orthorhombic LuGe (space group Cmcm) by hybrid DFT (HSE06) -> electronic density of states near the Fermi level (within about 0.2 eV) 0.358 states/eV per atom, mean Fermi velocity ⟨v_F⟩ 6.342 10⁵ m/s, Voigt–Reuss–Hill shear modulus 58.76 GPa, polycrystalline Young's modulus (Hill) 144.0 GPa, Poisson's ratio (Hill) 0.226, longitudinal sound speed in the polycrystalline material 4.143 km/s
orthorhombic Sc2Se2Te (space group Immm), +1% biaxial strain in the (001) plane, other dimensions held by DFT (r2SCAN) -> computed VBM–CBM gap 1.1 eV
FeCo2S4 (space group C2/m) by DFT (r2SCAN) (remark: doubtful: it relaxed to a cell whose proportions differ from the given one's by over 8%) -> average volume per atom 15 Å3/atom
cubic Rh2VAl (space group Fm-3m) by PET-OMat-S (machine-learned potential) -> single-crystal elastic constant C11 180.7 GPa, single-crystal elastic constant C12 210.8 GPa, single-crystal elastic constant C44 91.89 GPa
trigonal ordered Cd0.75Hg0.25S0.25Se0.75 (space group P3m1) by HLE17 -> computed VBM–CBM gap 1.0 eV
tetragonal RbCdCl2Br (space group P4/mmm) by DFT (PBEsol) -> average volume per atom 29 Å3/atom
monoclinic Fe4Pt3Mn (space group C2/m) by hybrid DFT (HSE06) -> computed VBM–CBM gap 0.0 eV
monoclinic ZrVS3Se (space group Pm), +0.75% uniaxial strain along [010] by HISS (remark: doubtful: the run may have ended in a false, metastable or unconverged electronic or spin state) -> total magnetic moment per atom 0.2 μB/atom
tetragonal ordered In0.5Ga0.25Al0.25Se (space group I-4) by DFT (PBEsol) -> average volume per atom 26 Å3/atom
orthorhombic ZrSc2Pt3Zn3 (space group Amm2) by vdW-DF3-opt1 (remark: doubtful: it includes the strain energy of another functional's geometry) -> formation enthalpy -0.9 eV/atom
tetragonal La2Ni4InSi3 (space group P-4m2), -3% uniaxial strain along [100] by BEEF-vdW -> average volume per atom 17 Å3/atom
orthorhombic YSc2BN4 (space group Pmmm) by DFT (r2SCAN) -> harmonic average of the effective mass of holes over crystal directions 0.525 mₑ
cubic CrMn2Pt (space group Fm-3m) by rSCAN -> computed VBM–CBM gap 0.0 eV
InBi (space group P4/nmm), +2.4% biaxial strain in the (110) plane by DFT (LDA) -> mean in-plane stress σ_∥ (positive = tensile) 1.394 GPa
cubic Lu4NO3 (space group Pm-3m) by SevenNet-l3i5 (machine-learned potential) -> lowest zone-center optical phonon frequency (negative if imaginary) 110.3 cm⁻¹
monoclinic Zr4Pt2NiPd (space group Pm), +0.8% biaxial strain in the (001) plane by DFT (r2SCAN) -> largest Pt–ligand distance in the first coordination shell 2.947 angstrom, out-of-plane strain normal to (001) -1.200 %
β-Sn (space group I4_1/amd), +2.4% uniaxial strain along [001], other dimensions held by WC -> electronic density of states near the Fermi level (within about 0.2 eV) 0.483 states/eV per atom, mean Fermi velocity ⟨v_F⟩ 12.38 10⁵ m/s
VTi2Pt2S10 (space group P-3m1) by rev-vdW-DF2 -> total magnetic moment per atom 0.1 μB/atom
tetragonal MoPt4 (space group I4/m), +2.4% biaxial strain in the (001) plane, other dimensions held by MEAM (force field) -> total energy per atom referenced to zero strain 28.41 meV per atom, mean in-plane stress σ_∥ (positive = tensile) 11.69 GPa
rhombohedral Eu2PBr (space group R-3m), +2% uniaxial strain along [11-20], other dimensions held by DFT (PBEsol) -> mean Fermi velocity ⟨v_F⟩ 0.438 10⁵ m/s, electron spin polarization in an energy window around E_F 95.85 %, maximum spin magnetic moment on a single atom 6.570 μB, total energy per atom referenced to zero strain 2.168 meV per atom, σ (uniaxial, tension positive) 1.544 GPa
tetragonal LaCe2SnO (space group P4/mmm) by DFT (PBEsol) -> formation enthalpy -1.5 eV/atom
rhombohedral BaAl2HfO6 (space group R-3) by hybrid DFT (HSE06) -> average electron effective mass 0.57 mₑ
Ca2Ir4ZnGe3 (space group P-4m2) by DFT (r2SCAN) -> electronic density of states near the Fermi level (within about 0.2 eV) 0.328 states/eV per atom, Voigt–Reuss–Hill shear modulus 46.58 GPa, polycrystalline Young's modulus (Hill) 126.5 GPa, single-crystal elastic constant C11 209.6 GPa, single-crystal elastic constant C12 99.11 GPa, single-crystal elastic constant C13 127.2 GPa
Pb2Cd6S7Se (space group P3m1) by DFT (r2SCAN) -> formation enthalpy -0.7 eV/atom